{"compound": "oxygen vacancy (V_O) in amorphous gallium zinc oxide with Ga:Zn = 1:2", "system": "156-atom supercell, sample 1", "method": "r2SCAN + transition-state theory", "remark": "a learned potential made the glass; not checked against measurements", "Ea(D) of the defect (q = +2, 100–400 °C) [eV]": 1.30, "log10 D0 (cm²/s), q = +2, 100–400 °C": -2.1}
{"compound": "Si", "space_group": "Fd-3m, no. 227", "system": "ordered alloy with boron at a site fraction x = 1/8 on the silicon sublattice, electrically neutral P-43m cell of Si7B, shear loading along [11-2] on (111), fully relaxed apart from the imposed shear", "method": "DFT (r2SCAN)", "true stress in shear at 21% strain [GPa]": 8.50, "true stress in shear at 24.5% strain [GPa]": 9.20, "true stress in shear at 28% strain [GPa]": 9.56, "true stress in shear at 31.5% strain [GPa]": 9.83, "true stress in shear at 35% strain [GPa]": 10.1, "true stress in shear at 36.8% strain [GPa]": 10.0}
{"compound": "anatase O2Ti", "system": "interstitial W atom (W(i))", "method": "r2SCAN with HSE06 band edges", "remark": "a lower state may be missing; spin-orbit coupling matters here, and is left out; less sure for a partly filled d or f shell; an unsure finite-size correction; a charge may not be stable; the host's gap is unsure", "(6+/5+) defect level above the top of the valence band [eV]": 2.49, "(6+/5+) defect level below the bottom of the conduction band [eV]": 1.14, "(5+/4+) defect level above the top of the valence band [eV]": 2.54, "(5+/4+) defect level below the bottom of the conduction band [eV]": 1.09}
{"compound": "bare Mo(110)", "system": "C atom (bonded to H and 2 C, and to 2 Mo of the surface; one of 2 alike) of intact adsorbed Mo(C6H6)2, coverage 0.89 per nm²", "method": "r2SCAN ΔSCF on r2SCAN+rVV10 geometries", "remark": "not checked against measurements; partly dissociated, with a bond stretched by over 18%; at best metastable, as a reacted form is lower", "core-level C 1s binding-energy shift (relative to C bonded to H, 2 C and Mo in gaseous Mo(C6H6)2, after adding the adsorbate-free surface's work function) [eV]": -1.12, "initial-state part of the C 1s shift (relative to C bonded to H, 2 C and Mo in gaseous Mo(C6H6)2, after adding the adsorbate-free surface's work function) [eV]": 1.44, "final-state (screening) part of the C 1s shift (relative to C bonded to H, 2 C and Mo in gaseous Mo(C6H6)2, after adding the adsorbate-free surface's work function) [eV]": -2.56}
{"compound": "S at the Σ9 (221)[1-10] symmetric tilt grain boundary in fcc Cu", "system": "one solute atom per 0.77 nm²", "method": "DFT (r2SCAN)", "remark": "only its sign was checked against measurements", "Δ(2γ_int) per solute atom in the Rice-Wang model, solute at its most stable site on either fracture surface (negative = embrittling) [eV]": -1.76, "ΔW_sep per unit area with the solute on its preferred fracture surface, at the most stable site [J m-2]": -0.37}
{"compound": "α-PbO2-type TiO2 with 1 Er and 1 Ta both substituting for Ti per 8 formula units", "system": "lowest-energy config. found, stress σ = 0", "method": "DFT (LDA)", "remark": "the same calculation in r2SCAN+rVV10 missed its lab check; the α-PbO2-type cell is partly reconstructed; these methods wrongly put other TiO2 phases below rutile; the α-PbO2-type cell's phonons weren't tested", "ΔE_tot w.r.t. the rutile-type phase [meV per formula unit]": -114.4}
{"compound": "amorphous InGaZnO_x (In/Ga/Zn molar ratio 1/3/6)", "system": "Zn atom (neighbours O at 1.94, 1.96 and 2.10 Å; nearest metal In at 2.94 Å; 4.8 Å from the defect) with the most spin in its sphere at an O vacancy holding one H (charge 0; as H on metal; the missing O was bonded to 1 In and 2 Zn; nearest metals Zn at 1.8 Å, In at 2.2 Å, Zn at 2.5 Å, Zn at 2.8 Å and Zn at 3.0 Å)", "method": "LAK on r2SCAN geometries", "remark": "not checked against measurements; a learned potential made the glass; it may ionize in a larger cell; the isotropic part lacks core polarization; this form is never the stable one in HSE06", "⁶⁷Zn isotropic hf coupling [MHz]": 334, "⁶⁷Zn hyperfine coupling Axx (smallest-magnitude principal value) [MHz]": 324, "⁶⁷Zn hyperfine coupling Ayy (intermediate-magnitude principal value) [MHz]": 325, "principal ⁶⁷Zn HFCC (largest in magnitude) [MHz]": 354}
{"compound": "perovskite-type CaTiO3 with 2 N and 1 vacancy, both on the O sublattice, per 8 formula units", "system": "lowest-energy config. found, stress = 0, SG P1, pseudocubic a ≤ b ≤ c, single domain, 0 K, const. strain", "method": "DFT (PBEsol)", "remark": "the same calculation in r2SCAN+rVV10 missed its lab check; the cell is polar, so this may be a frozen ferroelectric's response; r2SCAN+rVV10 overestimates undoped CaTiO3's permittivity", "lowest principal static dielectric constant": 103, "intermediate principal static dielectric constant": 132, "largest eigenvalue of the static dielectric tensor": 183}
{"compound": "amorphous InGaZnO4 of low density (5.53 g/cm³)", "system": "O atom (neighbours In at 2.05 Å (which has 5 O), In at 2.11 Å (4 O), In at 2.12 Å (6 O); 3.26 Å from the defect) at an O vacancy (charge +1; the missing O was bonded to 3 In and 1 Ga; nearest metals In at 1.8 Å, Ga at 2.0 Å, In at 2.5 Å, In at 2.6 Å and Zn at 3.2 Å)", "method": "HSE06 on r2SCAN geometries", "remark": "a learned potential made the glass; this form is never the stable one in HSE06", "s-orbital spin population in the atom's PAW sphere [electrons]": 0.005, "spin-up minus spin-down p occupancy of the atom's PAW sphere [electrons]": 0.058}
{"compound": "Al(N(CH3)2)2(iPr-amd) adsorbed on Al-terminated θ-CuAl2(001)", "system": "iPr-amd: N,N'-diisopropylacetamidinate", "method": "r2SCAN+rVV10//rev-vdW-DF2", "remark": "the same calculation in rev-vdW-DF2 missed its lab check", "adsorption energy, with more negative values meaning stronger binding [eV]": -2.43, "E_f (vs. Al(s), CH4(g), NH3(g), H2(g)) [eV]": 7.71}
{"compound": "N_O defect in a-In-Ga-Zn-O with a cation ratio of In:Ga:Zn = 2:1:3", "system": "at an O site originally bonded to Ga at 1.86 Å, Zn at 1.95 Å, Ga at 1.95 Å, Fermi level at the conduction band minimum, against ½N2 and ½O2", "method": "DFT (r2SCAN)", "remark": "a learned potential made the glass; not checked against measurements, and a related check on crystals missed; a single hole may be bound too weakly; one site in one model", "E_form, charge state 0 [eV]": 4.50}
{"compound": "unsupported (011) nanosheet comprising 8 cationic layers of orthorhombic Pca21-Hf0.5Zr0.5O2", "system": "polarization along c, alternating Hf and Zr planes, 1 Cl⁻ adsorbed on the positive surface and as many H⁺ on the negative surface per 37 Å² cell", "method": "r2SCAN+rVV10", "remark": "the same calculation in HSE06 missed its lab check; sensitive to the arrangement of H; the k-mesh can miss a band edge", "ionization energy from the bulk VBM at the positive polar surface [eV]": 8.80, "ionisation potential from the bulk valence band maximum at the negatively polarised face [eV]": 6.14}
{"compound": "the aqueous cleavage of the Sn-O bond of Sn(OH)3-OGa(OH)2(H2O) (a cluster model of an oxide of In, Ga, Zn or Sn, such as IGZO or ITO) by HCl", "system": "3 further explicit waters, etchant at 1 mol/L, its parts already together, an alternative to the lowest path found, a path on which the metal first binds the new group", "method": "ωB97M-V/C-PCM//B3LYP-D4", "remark": "this method missed its lab check; the metal has fewer neighbors than in many solids, so may react far more easily than its film; the metal may hold too few waters; ωB97M-V's barriers on metals are below measured ones; forms with a further bridge, which can be much lower, were left out", "activation free energy at 25 °C (largest rise from the reactants or any earlier minimum) [kJ mol⁻¹]": 58.9}
{"compound": "loss of Cl⁻ from TiCl4(AsH3) on gas-phase electron attachment to leave neutral TiCl3(AsH3)", "method": "PBE0-D3(BJ)//ωB97X-D3(BJ)", "remark": "not checked against measurements", "thermochemical onset at 0 K [eV]": -0.21}
{"compound": "Ru surface vacancy on Os2Al3-structured Ru2Al3(112) with mixed Al–Ru termination", "system": "bulk-truncated surface, most stable termination", "method": "r2SCAN + transition-state theory with r2SCAN vibrations", "remark": "this method missed its lab check on pure metals' adatoms; uses lower magnetic states in which it wasn't relaxed; this ideal face wouldn't be stable in equilibrium", "log₁₀(D∥ / cm² s⁻¹) of the defect at 300 °C, parallel to [-110]": -21.3}
{"compound": "reaction HfF3(g) + e⁻ → HfF2⁺(g) + F⁻(g) + e⁻", "method": "ωB97M-V//ωB97X-D3(BJ)", "remark": "not checked against measurements", "thermochemical onset at 0 K [eV]": 11.02}
{"compound": "Al substituting for Sc at the metastable form of the coincidence interface of Al3Sc(111) with N-terminated wurtzite AlN(000-1)", "system": "AlN strained 3.2% and 3.2% to fit a 4:13 surface-cell match at 13.9°, antisite density one per 1.16 nm²", "method": "DFT (r2SCAN)", "remark": "not checked against measurements; an idealized interface, with no sites tried inside the AlN; the clean interface may be only metastable", "ΔE_seg for the lowest-energy segregation site, bulk Al3Sc substitutional reference (negative = attractive) [eV]": -2.12}
{"compound": "polar orthorhombic (Pca21) Hf0.5Zr0.5O2 with Ge on 6.25% of the cation sites", "system": "(111) film at +2% biaxial strain, one quasi-random Hf15Zr15Ge2O64 cell, uniform polarization reversal with the polar and spacer layers swapping roles", "method": "DFT (LDA)", "remark": "not checked against measurements", "reaction energy of polarization switching, E_final − E_initial, without dopant rearrangement [meV per formula unit]": 0.6, "Ps along c (ΔP/2) [μC cm⁻²]": 42.3}
{"compound": "bare RuAl (110) substrate", "system": "N atom (bonded to 2 C and Zr; N-C 1.45 Å, N-Zr 2.12 Å) of intact adsorbed Zr(NMe2)4, θ = 1.00 nm⁻²", "method": "r2SCAN ΔSCF on r2SCAN+rVV10 geometries", "remark": "not checked against measurements", "initial-state part of the N 1s shift (relative to N bonded to 2 C and Zr in gaseous Zr(NMe2)4, after adding the adsorbate-free surface's work function) [eV]": 1.23}
{"compound": "gas-phase ligand exchange Ru(Me-amd)2(CO)2 + Si2H6 → RuH(Me-amd)(CO)2 + CH3NC(CH3)N(CH3)SiH2SiH3", "system": "Me-amd: N,N'-dimethylacetamidinate", "method": "transition-state theory with Eckart tunneling on ωB97M-V//ωB97X-D3(BJ)", "remark": "not checked against measurements", "decadic logarithm of the reaction rate constant in cm³ per molecule per second at 100 °C in the high-pressure limit": -27.0, "decadic logarithm of the reaction rate constant in cm³ per molecule per second at 200 °C in the high-pressure limit": -24.8, "decadic logarithm of the reaction rate constant in cm³ per molecule per second at 300 °C in the high-pressure limit": -23.3, "decadic logarithm of the reaction rate constant in cm³ per molecule per second at 400 °C in the high-pressure limit": -22.2}
{"compound": "step Al(Me-amd)Cl2_ads → Al(Me-amd)Cl_ads + Cl_ads over Al/Rh-terminated RhAl(110)", "system": "Me-amd: N,N'-dimethylacetamidinate", "method": "r2SCAN+rVV10//rev-vdW-DF2", "remark": "the same calculation in rev-vdW-DF2 missed its lab check", "energy barrier for the surface reaction from the adsorbed initial state [eV]": 0.04, "ETS relative to the gas-phase reactant [eV]": -2.02}
{"compound": "polar Pca2₁ phase of ZrO2 with 12.5 cat.% Y and 12.5 cat.% Nb", "system": "no applied stress, random alloy modelled by one Zr24Y4Nb4O64 SQS, single-domain, axis convention: 1 the longest axis, 3 parallel to P on the fluorite-referenced branch", "method": "DFT (r2SCAN)", "remark": "not checked against measurements", "piezoelectric tensor element e33 [C/m2]": -2.08, "piezoelectric tensor element e31 [C/m2]": -2.99, "piezoelectric tensor element e32 [C/m2]": -2.44, "piezoelectric tensor element e15 [C/m2]": -0.43, "piezoelectric tensor element e24 [C/m2]": 0.82}
{"compound": "wurtzite AlN containing 41.7 at.% scandium relative to total cations", "system": "σ = 0, single SQS configuration, Al28Sc20N48", "method": "DFT (r2SCAN)", "remark": "the same calculation in r2SCAN+rVV10 missed its lab check; functionals disagree widely", "kt2 (electromechanical coupling) [%]": 25.1}
{"compound": "HfBr4 on a (2×1)-O overlayer at threefold hollows on W(110), θ_O = 1/2 ML", "system": "not dissociated, surface concentration 0.88E14 cm-2", "method": "r2SCAN+rVV10", "remark": "not checked against measurements; partly dissociated, with a bond stretched by over 18%", "Ead (negative values indicate attraction to the surface) [eV]": -2.75}